Simulation summary

r2SCAN ΔSCF on r2SCAN+rVV10 geometries run on non-crystalline HfO₂ carrying 6.7 OH per nm² of surface, N atom (in C8H25N4Zr; bonded to H, 2 C and Zr; donating an H bond to O) of reacted Zr(NMe2)4 (turned into C8H25N4Zr (with H from the slab, on Hf and O)), coverage = 0.84/nm2 (remark: its lab check passed, but had no case like this; one small patch, and a learned potential made the glass; other products may be lower) finished: N 1s core ionization energy (relative to the vacuum level of the surface with no adsorbate, calibrated using one experimental peak) = 404.27 eV
PBEsol ΔSCF on r2SCAN+rVV10 geometries run on bare NiSi (010) substrate (Pnma axes, b < a, c), N atom (bonded to 3 H, and to Si of the surface) of intact adsorbed NH3, coverage = 0.89/nm2 (remark: its lab check passed, but had no case like this; the thin slab distorts; the surface is metastable, as it has a lower form) finished: EB(N 1s) (EF = 0, calibrated to one experimental line) = 401.09 eV
PBEsol ΔSCF on r2SCAN+rVV10 geometries run on hydroxylated monoclinic ZrO2(-111), with 4.5 bridging OH per nm², N atom (in C4H12NSi; bonded to 2 C and Si, and to Zr of the surface) of the adsorbed product of the step O-H* + SiH2(NEt2)2 → O-SiH2(NEt2)* + HNEt2, coverage 0.75 per nm² (remark: its lab check passed, but had no case like this; the product may have lower forms) finished: N 1s core ionization energy (relative to the vacuum level of the surface with no adsorbate, calibrated using one experimental peak) = 403.67 eV
RPBE ΔSCF on r2SCAN+rVV10 geometries run on Mo(110) (clean surface), N atom (bonded to H and 2 Si, and to Mo of the surface) of intact adsorbed SiMe3(NHSiMe3), coverage = 0.89/nm2 (remark: its lab check passed, but had no case like this) finished: EB(N 1s) (EF = 0, calibrated to one experimental line) = 398.45 eV